YCu₂As₂O₄Se₂ (C2/m, #12); DFT-r2SCAN; mean net atomic charge of Y from Bader analysis 2.33 e; mean net atomic charge of Cu from Bader analysis 0.45 e; mean net atomic charge of As from Bader analysis 1.60 e; mean net atomic charge of O from Bader analysis -1.30 e; mean net atomic charge of Se from Bader analysis -0.62 e
Hf₃Fe₂Zn₃ (P-62m, #189); DFT-r2SCAN; mean net atomic charge of Hf from Bader analysis 1.36 e; mean net atomic charge of Fe from Bader analysis -1.16 e; mean net atomic charge of Zn from Bader analysis -0.59 e